Simulation summary

formula & system & functional & remark & result \\
\hline
isolated neutral Ne–Zn diatomic system & lowest-energy state found, with respect to the isolated atoms & scalar-relativistic CCSD(T) & not checked against measurements & potential energy of interaction with the atoms 1.6 Å apart 3.551 eV; potential energy of interaction with the atoms 1.8 Å apart 1.840 eV; potential energy of interaction with the atoms 2 Å apart 1.017 eV; potential energy of interaction with the atoms 2.2 Å apart 0.575 eV; potential energy of interaction with the atoms 2.4 Å apart 0.325 eV; potential energy of interaction with the atoms 2.6 Å apart 0.180 eV \\
amorphous Si3N4 & reaction Si-N + NH3 → Si-NH2 + H-N of one molecule with one Si-N bond, at one 1.74 Å bond picked as typical, with the attacked Si bonded to 4 N, and the leaving N to 3 Si at angles of 109° and 130° to the bond & r2SCAN+rVV10 & a learned potential made the glass; other bonds change too & zero-point contribution to the precursor-state energy (referenced to the gas-phase molecule and pristine glass) 0.20 eV \\